Computed values

Within PBEsol, hexagonal disilver oxide (P$\bar{3}$m1) (-1% uniaxial strain along [11-20]) is found to have a DOS at E$_{F}$ of 0.688 states/eV per atom, an average electron speed at the Fermi level of 3.619 10⁵ m/s, an energy difference ΔE with respect to the unstrained lattice of 0.361 meV/atom and a σ (uniaxial, tension positive) of -0.615 GPa. rocksalt vanadium(IV) carbide (Fm$\bar{3}$m) was studied in r2SCAN, where its DOS at E$_{F}$ equals 0.497 states/eV per atom and its average electron speed at the Fermi level equals 5.249 10⁵ m/s. ZrMoP (P$\bar{6}$2m) (+0.8% biaxial strain in the (0001) plane) was studied in optB88-vdW, where its DOS at E$_{F}$ equals 0.416 states/eV per atom. Co$_{4}$FePt$_{3}$ (I4/mmm) (+1% biaxial strain in the (001) plane) was studied in r2SCAN+rVV10, where its DOS at E$_{F}$ equals 0.834 states/eV per atom and its maximum local spin moment equals 3.199 μ_B. Within PBE, CrFeZnIn (P4mm) (on the lattice of CrFeZnAl) is found to have a DOS at E$_{F}$ of 0.787 states/eV per atom, an average electron speed at the Fermi level of 2.024 10⁵ m/s, a spin polarization near the Fermi level of -53.74 % and a maximum local spin moment of 2.483 μ_B. Within optB88-vdW, Mn2SbBr (P3m1) is found to have a DOS at E$_{F}$ of 0.603 states/eV per atom, an average electron speed at the Fermi level of 1.429 10⁵ m/s and a maximum local spin moment of 3.415 μ_B. Within PBEsol, gallium monoarsenide (P6$_{3}$/mmc) (at 4 GPa) is found to have a DOS at E$_{F}$ of 0.389 states/eV per atom. Ag2CuSn (P21/m) (+4.5% biaxial strain in the (100) plane) was studied in LAK, where its DOS at E$_{F}$ equals 0.234 states/eV per atom.